Computed values

the surface reaction CH3NHCH_ads → CH3NHC_ads + H_ads on single-crystal Rh(111) was studied in optB88-vdW//rev-vdW-DF2 (remark: the same calculation in rev-vdW-DF2 missed its lab check), where its activation barrier relative to the adsorbed reactant equals 0.59 eV.
the reaction CH3CHCH2* → CH3CHCH* + H* on Mo(111) was studied in optB88-vdW//rev-vdW-DF2 (remark: the same calculation in rev-vdW-DF2 missed its lab check), where its activation barrier relative to the adsorbed reactant equals 0.71 eV and its energy of the activated complex relative to the reactant in the gas phase equals -0.75 eV.
formation of cyclo[CH2CH2CHCHCH]* and H* from cyclo[CH2CH2CH2CHCH]* on the Ir(111) facet was studied in optB88-vdW//rev-vdW-DF2 (remark: the same calculation in rev-vdW-DF2 missed its lab check), where its activation barrier relative to the adsorbed reactant equals 0.61 eV and its energy of the activated complex relative to the reactant in the gas phase equals -0.91 eV.
Within optB88-vdW//rev-vdW-DF2, the reaction cyclo[CH2CH2CH2CH2CH2CH]* → cyclo[CH2CH2CH2CH2CHCH]* + H* on Si-terminated hexagonal MoSi2(10-11) (remark: the same calculation in rev-vdW-DF2 missed its lab check) is found to have an activation barrier relative to the adsorbed reactant of 1.50 eV.
Within RPBE//rev-vdW-DF2, the bond-breaking step that turns adsorbed (CH3)3CNH2 into adsorbed (CH3)3CNH plus hydrogen adatom on N/Ti-terminated TiN(100) is found to have an activation barrier relative to the adsorbed reactant of 1.14 eV and an energy of the activated complex relative to the reactant in the gas phase of 1.04 eV.
Within r²SCAN+rVV10//rev-vdW-DF2, the reaction Ru(CH2CHCHCH2)(PhEt)* → Ru(CH2CHCHCH)(PhEt)* + H* on Ru(10-11) (PhEt: ethylbenzene) (remark: the same calculation in rev-vdW-DF2 missed its lab check; the barrier may be far too high, as the path may not begin at the reactant's lowest pose) is found to have an activation barrier relative to the adsorbed reactant of 0.89 eV and an energy of the activated complex relative to the reactant in the gas phase of -4.79 eV.
the reaction CH3C(O)2N* → CH3C(O)O* + N* on Cu(111) was studied in rev-vdW-DF2 (remark: this method missed its lab check), where its activation barrier relative to the adsorbed reactant equals 0.28 eV.
the reaction step Ta(NH2)Br3(ad) → Ta(HBr)(NH)Br2(ad) over ε-TaN(10-11) with nitrogen termination was studied in optB88-vdW//rev-vdW-DF2 (remark: the same calculation in rev-vdW-DF2 missed its lab check; only an estimate, as no saddle converged), where its activation barrier relative to the adsorbed reactant equals 1.88 eV.
the reaction NbH3(cyclo[CCHCHCHCH])(Cp)* → NbH3(Cp)* + cyclo[CCHCHCHCH]* on Si-terminated NbSi2(10-12) was studied in rev-vdW-DF2 (remark: this method missed its lab check), where its activation barrier relative to the adsorbed reactant equals 1.20 eV.
Within RPBE//rev-vdW-DF2, the elementary step Mo(NH2)Cl3* → Mo(HCl)(NH)Cl2* on β-Mo2N(001) with Mo/N termination is found to have an activation barrier relative to the adsorbed reactant of 2.54 eV.
Within RPBE//rev-vdW-DF2, the elementary step CH2NH* → CH2N* + H* on the Si-terminated (011) surface of PtSi (axes b < a < c) is found to have an activation barrier relative to the adsorbed reactant of 1.42 eV and an energy of the activated complex relative to the reactant in the gas phase of -0.05 eV.
CH3 transfer from adsorbed Al(CH3CH(CH3)O)(CH3) to the Al-terminated Al3Ti(110) surface leaving adsorbed Al(CH3CH(CH3)O) was studied in optB88-vdW//rev-vdW-DF2 (remark: the same calculation in rev-vdW-DF2 missed its lab check; the top lies below the separated reactants or products), where its activation barrier relative to the adsorbed reactant equals 0.95 eV.
dissociation of adsorbed C2H4 into CH2CH* and H* on Si-terminated t-WSi2(112) (tetragonal) was studied in rev-vdW-DF2 (remark: this method missed its lab check), where its activation barrier relative to the adsorbed reactant equals 1.18 eV and its energy of the activated complex relative to the reactant in the gas phase equals -0.22 eV.
Within RPBE//rev-vdW-DF2, the reaction CH2OH* → CHOH* + H* on Al-terminated γ-TiAl(110) is found to have an activation barrier relative to the adsorbed reactant of 1.17 eV.
Within optB88-vdW//rev-vdW-DF2, the surface reaction SiI3CH3_ads → CH3_ads + SiI3_ads on Mo3Si(110), Si termination (remark: the same calculation in rev-vdW-DF2 missed its lab check) is found to have an activation barrier relative to the adsorbed reactant of 1.62 eV and an energy of the activated complex relative to the reactant in the gas phase of -0.56 eV.
Within optB88-vdW//rev-vdW-DF2, the reaction TiCl* → Ti* + Cl* on Si/Ti-terminated C54-TiSi2(131) (axes a < b < c) (remark: the same calculation in rev-vdW-DF2 missed its lab check) is found to have an activation barrier relative to the adsorbed reactant of 0.81 eV.
F atom transfer from adsorbed SiClF3 to the Si-terminated CoSi2(111) surface, leaving SiClF2* was studied in optB88-vdW//rev-vdW-DF2 (remark: the same calculation in rev-vdW-DF2 missed its lab check), where its activation barrier relative to the adsorbed reactant equals 1.10 eV and its energy of the activated complex relative to the reactant in the gas phase equals 0.76 eV.
Within r²SCAN+rVV10//rev-vdW-DF2, the reaction Al(acac)(CH3)2* → Al(CH3)2* + acac* on Al/Co-terminated CoAl(110) (acac: acetylacetonate) (remark: the same calculation in rev-vdW-DF2 missed its lab check; the program warned about an electronic state; only an estimate, as no saddle converged; the slab's lower magnetic state isn't used) is found to have an activation barrier relative to the adsorbed reactant of 1.02 eV and an energy of the activated complex relative to the reactant in the gas phase of -1.40 eV.
Within rev-vdW-DF2, the reaction CH3CHCHC* → CH3CCHC* + H* on Ni/Si-terminated NiSi(010) (axes b < a < c) (remark: this method missed its lab check) is found to have an activation barrier relative to the adsorbed reactant of 1.27 eV.
the reaction Ni(iPr-amd)* → Ni(CH3CH(CH2)NC(CH3)NCH(CH3)CH3)* + H* on Al/Ni-terminated NiAl(110) (iPr-amd: N,N'-diisopropylacetamidinate) was studied in RPBE//rev-vdW-DF2 (remark: the barrier may be too low, as DFT didn't follow the whole path), where its activation barrier relative to the adsorbed reactant equals 0.85 eV.
Within rev-vdW-DF2, the reaction cyclo[CH(Si)CHCHCHCH]* → (Cp)* + Si* on Si-terminated ZrSi2(021) (axes c < a < b) (remark: this method missed its lab check; the saddle has no imaginary mode on a rigid slab) is found to have an activation barrier relative to the adsorbed reactant of 0.29 eV.
Within r²SCAN+rVV10//rev-vdW-DF2, COH(a) → OH(a) + C(a), NiSi2(111), Si termination (remark: the same calculation in rev-vdW-DF2 missed its lab check) is found to have an activation barrier relative to the adsorbed reactant of 0.65 eV.
Within rev-vdW-DF2, CH2NH(a) → CH2(a) + NH(a) on the (110) face of CsCl-prototype RuSi terminated by both Ru and Si (remark: this method missed its lab check) is found to have an activation barrier relative to the adsorbed reactant of 1.44 eV and an energy of the activated complex relative to the reactant in the gas phase of 0.18 eV.